Simulation summary

Formula & Space group & Case & Functional & Remark & Result \\
\hline
Cu3PSe4 & I-42m & (101) surface, ending in half a plane of Cu over Se and Cu, from the bulk band edges & r2SCAN meta-GGA & - & EA 4.35 eV \\
orthorhombic WRu$_6$Al$_5$ & Cmmm, No. 65 & (0 2 1)-oriented surface, terminated by half a layer of Ru over Al, Ru, Al, Ru and W & r2SCAN meta-GGA & - & work function φ 4.55 eV \\
tetragonal ZnAl$_2$GeN$_4$ & I$\bar{4}$2m, No. 121 & nitrogen monovacancy, in equilibrium with the competing phases the host would decompose into & r2SCAN with HSE06 band edges & - & formation energy ΔE$_f$ with the Fermi level at the center of the bandgap 2.74 eV \\
monoclinic AlV$_3$O$_9$ & C2/c, No. 15 & aluminum antisite on the vanadium site, reduced coordinates (0, 0.49, 0.25), position 4e & r2SCAN with HSE06 band edges & further charges may be stable & number of singly occupied orbitals in the +1 charge state 1; number of singly occupied orbitals in the -1 charge state 1; number of singly occupied orbitals in the -2 charge state 0.00 \\
monoclinic Pt$_6$Si$_5$ & P2$_1$/m, No. 11 & (0 0 1)-oriented surface, terminated by Pt over PtSi & r2SCAN meta-GGA & - & specific surface energy 1.56 J m-2 \\
orthorhombic TaMnP & Pnma, No. 62 & (1 1 2)-oriented surface, terminated by MnP$_2$ over Ta & r2SCAN meta-GGA & - & work function φ 4.22 eV \\
orthorhombic Zn$_3$BeO$_4$ & Pmn2$_1$, No. 31 & beryllium monovacancy & r2SCAN with HSE06 band edges & - & 0–0 transition energy for hole capture starting from charge state -2 2.01 eV; reorganisation energy λ for hole capture by a centre of charge -2 0.33 eV; PL peak position for radiative hole capture by the -2 charge state 1.68 eV; emission FWHM at 300 K for hole capture in charge state -2 0.31 eV \\
hexagonal Ba$_3$(BO$_3$)As & P6$_3$/mmc, No. 194 & arsenic monovacancy & r2SCAN with HSE06 band edges & further charges may be stable & number of singly occupied orbitals in the +2 charge state 1; number of singly occupied orbitals in the +1 charge state 0.00 \\
triclinic BiZn$_2$VO$_6$ & P$\bar{1}$, No. 2 & fluorine at the oxygen position, most favourable growth environment for this defect, position 2i, (x, y, z) = (0.36, 0.19, 0.49) & r2SCAN with HSE06 band edges & further charges may be stable & formation energy in the +1 charge state with the Fermi level at the valence band maximum -2.13 eV; formation energy in the 0 charge state with the Fermi level at the valence band maximum 1.08 eV \\
tetragonal Hg$_3$CdS$_4$ & I$\bar{4}$2m, No. 121 & sulfur antisite on the mercury site, Wyck. 2a, frac. coords. 0 0 0 & HSE06 hybrid DFT & further charges may be stable & ε(+1/0) − E$_v$ 0.67 eV; E$_c$ − ε(+1/0) 0.15 eV \\
monoclinic BaSn(PO$_4$)$_2$ & C2/m, No. 12 & nitrogen at the oxygen position, 8j, frac. coords. 0.02 0.26 0.31 & r2SCAN with HSE06 band edges & - & PL FWHM (300 K, electron capture, initial charge 0) 0.81 eV \\
ordered crystalline InGaZnO$_4$ & - & silver interstitial migration, q = +2, unpaired electrons: 1 & HSE06 hybrid DFT & In r2SCAN a form with the displaced host atom further from the guest, or the host further rearranged, lies up to 0.2 eV below the lowest compact form; this method missed its lab check & migration energy along the [0 1 0] direction 0.77 eV \\
BaSrPt & C2/m & - & r2SCAN+rVV10 & - & computed band gap of the monolayer 0.00 eV \\
ZnSe & - & chlorine–vacancy complex (Cl$_{Se}$–V$_{Zn}$) & HSE06 hybrid DFT & - & metastable ε(0/-1) − E$_v$ 0.35 eV; metastable E$_c$ − ε(0/-1) 2.07 eV \\
Ru2Ge3 & P-4c2 & (102) surface, ending in half a plane of Ge over Ge and Ge & r2SCAN meta-GGA & - & work function φ 4.57 eV \\
monoclinic Tl$_2$InTaCl$_8$ & P2/m, No. 10 & - & r2SCAN+rVV10 & - & ΔE$_f$ -1.35 eV atom⁻¹ \\
triclinic C$_{10}$H$_{12}$CdN$_4$O$_4$ & P$\bar{1}$, No. 2 & - & HSE06 hybrid DFT & - & computed band gap of the monolayer 5.04 eV \\
orthorhombic BaZn(CN$_2$)$_2$ & Pbca, No. 61 & (0 1 0)-oriented surface, terminated by ZnN$_2$ over C & r2SCAN meta-GGA & - & outward relaxation of surface Zn atoms relative to the slab center -0.33 Å \\
LaPt2In & P63/mmc & (10-13) surface, ending in In over LaPt2 & r2SCAN meta-GGA & - & work function φ 3.57 eV \\
rhombohedral Ag$_3$NSeO$_3$ & R3c, No. 161 & sulfur at the nitrogen position, in equilibrium with the competing phases the host would decompose into & r2SCAN with HSE06 band edges & - & formation energy in the +1 charge state with the Fermi level at the valence band maximum 1.26 eV; formation energy in the 0 charge state with the Fermi level at the valence band maximum 2.21 eV; formation energy in the -1 charge state with the Fermi level at the valence band maximum 3.56 eV \\
WSeS & P-3m1 & N on S's site & r2SCAN+rVV10 with HSE06 band edges & - & number of singly occupied orbitals in the 0 charge state 1; number of singly occupied orbitals in the -1 charge state 0.00 \\
gamma-TeO$_2$ & - & O_Te + Te_O antisite pair, charge: 0 & r2SCAN meta-GGA & ends as another defect, in which an exchanged atom lies far from the site that it was given & antisite pair formation energy (nearby sites) 6.26 eV \\
SrGa2Te4 & Cccm & (001) surface, ending in half a plane of Sr over Te, from the bulk band edges & r2SCAN+rVV10 & - & E$_{vac}$ − E$_{VBM}$ 4.06 eV \\
trigonal BiB$_2$O$_4$F & P3$_2$, No. 145 & oxygen self-interstitial & r2SCAN with HSE06 band edges & - & number of singly occupied orbitals in the +2 charge state 0.00; number of singly occupied orbitals in the +1 charge state 1; number of singly occupied orbitals in the 0 charge state 0.00; number of singly occupied orbitals in the -2 charge state 0.00 \\
monoclinic NaSi & C2/c, No. 15 & arsenic at the silicon position, Wyckoff site 8f, x = 0.06, y = 0.2, z = 0.69, optimal growth conditions for forming this defect & r2SCAN with HSE06 band edges & - & formation energy ΔE$_f$ with the Fermi level at the center of the bandgap 1.19 eV \\
Be2SeS & I-42d & Li on Be's site & r2SCAN with HSE06 band edges & further charges may be stable & ZPL position for electron capture by a center of charge 0 3.02 eV \\
LiNbO3-type ZnTiO$_3$ & - & oxygen monovacancy & r2SCAN with HSE06 band edges & - & emission FWHM at 300 K for hole capture in charge state 0 0.65 eV \\
tetragonal Ga$_2$Te$_5$ & I4/m, No. 87 & bromine at the tellurium position, Wyckoff site 8h, x = 0.19, y = 0.33, z = 0, growth conditions giving the lowest defect formation energy & r2SCAN+rVV10 with HSE06 band edges & further charges may be stable & formation energy in the +1 charge state with the Fermi level at the valence band maximum 0.08 eV; formation energy in the 0 charge state with the Fermi level at the valence band maximum 1.32 eV \\
Pb2UTeO8 & P21/c & (010) surface, ending in O over Pb, from the bulk band edges & HSE06 hybrid DFT & - & E$_{vac}$ − E$_{VBM}$ 6.73 eV \\
wurtzite GaN & P63mc & C on N's site next to Zn on Ga's site & HSE06 hybrid DFT & the host may rearrange around C_N(+3) & association energy (positive means attraction) for C$_{N}^{+3}$ + Zn$_{Ga}^{0}$ + h⁺ → (C$_{N}$–Zn$_{Ga}$)$^{+4}$ 3.77 eV \\
BaAl(BO3)F2 & P-62c & Si on B's site & r2SCAN with HSE06 band edges & further charges may be stable & ε(+1/-1) − E$_v$ 6.12 eV; E$_c$ − ε(+1/-1) 2.18 eV \\
B20 RuGe & P2$_1$3, No. 198 & aluminum at the germanium position & DD-RSH-CAM & - & ε(0/-1) − E$_v$ 0.00 eV; E$_c$ − ε(0/-1) 0.35 eV \\